DFT results

Q: What does r2SCAN+rVV10 shifted to the HSE06 gap give for C22H8F8I4 in P-1?
A: The direct-transition absorption onset at α = 1 × 10⁴ cm⁻¹ is 3.88 eV, the calculated optical absorption onset relative to E_g is 0.08 eV, the direct-transition absorption onset at α = 10 × 10⁴ cm⁻¹ is 4.11 eV, the direct-transition absorption coefficient α(589 nm) is 0.00 per μm and the photovoltaic efficiency limit of a 0.5 μm film from direct optical transitions is 0.1 %.

Task: estimate the r2SCAN+U shifted to the HSE06 gap result for CoFe(PO4)2 in P21/m.
Answer: direct-transition absorption onset at α = 1 × 10⁴ cm⁻¹ 2.96 eV, calculated optical absorption onset relative to E_g 0.13 eV, direct-transition absorption onset at α = 10 × 10⁴ cm⁻¹ 3.04 eV, direct-transition absorption coefficient α(589 nm) 0.00 per μm and photovoltaic efficiency limit of a 0.5 μm film from direct optical transitions 5.3 %

Q: What does r2SCAN shifted to the HSE06 gap give for TlCd2InF8 in P2/m?
A: The direct-transition absorption onset at α = 1 × 10⁴ cm⁻¹ is 4.08 eV, the calculated optical absorption onset relative to E_g is 0.78 eV, the direct-transition absorption onset at α = 10 × 10⁴ cm⁻¹ is 4.29 eV, the direct-transition absorption coefficient α(589 nm) is 0.00 per μm and the photovoltaic efficiency limit of a 0.5 μm film from direct optical transitions is 0.0 %.

Task: estimate the r2SCAN shifted to the HSE06 gap result for NbNa₅O₅ in #15.
Answer: direct-transition absorption onset at α = 1 × 10⁴ cm⁻¹ 4.38 eV, calculated optical absorption onset relative to E_g 0.20 eV, direct-transition absorption onset at α = 10 × 10⁴ cm⁻¹ 5.52 eV, direct-transition absorption coefficient α(589 nm) 0.00 per μm and photovoltaic efficiency limit of a 0.5 μm film from direct optical transitions 0.0 %

Q: What does r2SCAN shifted to the HSE06 gap give for GaTlSiO₄ in #159?
A: The direct-transition absorption onset at α = 1 × 10⁴ cm⁻¹ is 5.41 eV, the calculated optical absorption onset relative to E_g is 0.11 eV, the direct-transition absorption onset at α = 10 × 10⁴ cm⁻¹ is 5.54 eV, the direct-transition absorption coefficient α(589 nm) is 0.00 per μm and the photovoltaic efficiency limit of a 0.5 μm film from direct optical transitions is 0.0 %.

Task: estimate the r2SCAN shifted to the HSE06 gap result for Ti₅Na₄O₁₂ in #12.
Answer: direct-transition absorption onset at α = 1 × 10⁴ cm⁻¹ 4.67 eV, calculated optical absorption onset relative to E_g 0.10 eV, direct-transition absorption onset at α = 10 × 10⁴ cm⁻¹ 4.90 eV, direct-transition absorption coefficient α(589 nm) 0.00 per μm and photovoltaic efficiency limit of a 0.5 μm film from direct optical transitions 0.0 %

Q: What does r2SCAN shifted to the HSE06 gap give for Cu₅AgF₁₂ in #2?
A: The direct-transition absorption onset at α = 1 × 10⁴ cm⁻¹ is 2.79 eV, the calculated optical absorption onset relative to E_g is 0.05 eV, the direct-transition absorption onset at α = 10 × 10⁴ cm⁻¹ is 2.82 eV, the direct-transition absorption coefficient α(589 nm) is 0.00 per μm and the photovoltaic efficiency limit of a 0.5 μm film from direct optical transitions is 7.1 %.

Q: What does r2SCAN+rVV10 shifted to the HSE06 gap give for CsMgBr3 in P63/mmc?
A: The direct-transition absorption onset at α = 1 × 10⁴ cm⁻¹ is 5.75 eV, the calculated optical absorption onset relative to E_g is 0.28 eV, the direct-transition absorption onset at α = 10 × 10⁴ cm⁻¹ is 6.52 eV, the direct-transition absorption coefficient α(589 nm) is 0.00 per μm and the photovoltaic efficiency limit of a 0.5 μm film from direct optical transitions is 0.0 %.

Q: What does r2SCAN+rVV10 shifted to the HSE06 gap give for Cs3TlZn2Br8 in P-3m1?
A: The direct-transition absorption onset at α = 1 × 10⁴ cm⁻¹ is 4.58 eV, the calculated optical absorption onset relative to E_g is 0.47 eV, the direct-transition absorption onset at α = 10 × 10⁴ cm⁻¹ is 4.61 eV, the direct-transition absorption coefficient α(589 nm) is 0.00 per μm and the photovoltaic efficiency limit of a 0.5 μm film from direct optical transitions is 0.0 %.

Q: What does r2SCAN+rVV10 shifted to the HSE06 gap give for PuKBr₄ in #12?
A: The direct-transition absorption onset at α = 1 × 10⁴ cm⁻¹ is 3.37 eV, the calculated optical absorption onset relative to E_g is 0.33 eV, the direct-transition absorption onset at α = 10 × 10⁴ cm⁻¹ is 5.31 eV, the direct-transition absorption coefficient α(589 nm) is 0.00 per μm and the photovoltaic efficiency limit of a 0.5 μm film from direct optical transitions is 0.9 %.

Task: estimate the r2SCAN+U shifted to the HSE06 gap result for TiAl₂MnO₆ in #146.
Answer: direct-transition absorption onset at α = 1 × 10⁴ cm⁻¹ 3.50 eV, calculated optical absorption onset relative to E_g 0.01 eV, direct-transition absorption onset at α = 10 × 10⁴ cm⁻¹ 3.60 eV, direct-transition absorption coefficient α(589 nm) 0.00 per μm and photovoltaic efficiency limit of a 0.5 μm film from direct optical transitions 1.3 %

Task: estimate the r2SCAN shifted to the HSE06 gap result for magnesium orthosilicate (Mg₂SiO₄) in #122.
Answer: direct-transition absorption onset at α = 1 × 10⁴ cm⁻¹ 6.77 eV, calculated optical absorption onset relative to E_g 0.38 eV, direct-transition absorption onset at α = 10 × 10⁴ cm⁻¹ 7.53 eV, direct-transition absorption coefficient α(589 nm) 0.00 per μm and photovoltaic efficiency limit of a 0.5 μm film from direct optical transitions 0.0 %

Q: What does r2SCAN shifted to the HSE06 gap give for ZnCsBP₂O₈ in #2?
A: The direct-transition absorption onset at α = 1 × 10⁴ cm⁻¹ is 7.53 eV, the calculated optical absorption onset relative to E_g is 0.51 eV, the direct-transition absorption onset at α = 10 × 10⁴ cm⁻¹ is 8.42 eV, the direct-transition absorption coefficient α(589 nm) is 0.00 per μm and the photovoltaic efficiency limit of a 0.5 μm film from direct optical transitions is 0.0 %.

Q: What does r2SCAN shifted to the HSE06 gap give for CaKAsO₄ in #63?
A: The direct-transition absorption onset at α = 1 × 10⁴ cm⁻¹ is 6.31 eV, the calculated optical absorption onset relative to E_g is 0.55 eV, the direct-transition absorption onset at α = 10 × 10⁴ cm⁻¹ is 6.89 eV, the direct-transition absorption coefficient α(589 nm) is 0.00 per μm and the photovoltaic efficiency limit of a 0.5 μm film from direct optical transitions is 0.0 %.

Task: estimate the r2SCAN+U shifted to the HSE06 gap result for UMgKBr₆ in #163.
Answer: direct-transition absorption onset at α = 1 × 10⁴ cm⁻¹ 3.06 eV, calculated optical absorption onset relative to E_g 0.00 eV, direct-transition absorption onset at α = 10 × 10⁴ cm⁻¹ 3.62 eV, direct-transition absorption coefficient α(589 nm) 0.00 per μm and photovoltaic efficiency limit of a 0.5 μm film from direct optical transitions 3.6 %

Task: estimate the r2SCAN+rVV10 shifted to the HSE06 gap result for SrSb₂F₁₂ in #2.
Answer: direct-transition absorption onset at α = 1 × 10⁴ cm⁻¹ 7.38 eV, calculated optical absorption onset relative to E_g 0.14 eV, direct-transition absorption onset at α = 10 × 10⁴ cm⁻¹ 7.85 eV, direct-transition absorption coefficient α(589 nm) 0.00 per μm and photovoltaic efficiency limit of a 0.5 μm film from direct optical transitions 0.0 %